DFT results

Al(N(CH3)2)Cp adsorbed on Al-terminated D023-ZrAl3(110) by rev-vdW-DF2 => longest Al–C bond in the adsorbed species 2.51 Å, longest C-C bond length in the adsorbate 1.46 Å
Al(C₂H₅)₃/RuAl(100) (Al-terminated) with 2.5 EtCp/nm² preadsorbed, surface cell area 1.61 nm² by rev-vdW-DF2 => longest Al–C bond in the adsorbed species 2.00 Å, d_C–C of the adsorbed species 1.54 Å